Formula & Symmetry & Theory & ΔE$_{f}$ [eV atom⁻¹] \\
\hline
CsMg2(BF4)5 & R3m & r²SCAN & -3.25 \\
CuZn$_{14}$Ga$_{3}$Al$_{6}$TaV$_{7}$N$_{32}$ & #1 & r²SCAN & -0.79 \\
OsW$_{17}$S$_{36}$ & #38 & vdW-DF3-opt2 & -0.84 \\
Mg$_{2}$HfO$_{4}$ & #166 & r²SCAN+rVV10 & -3.25 \\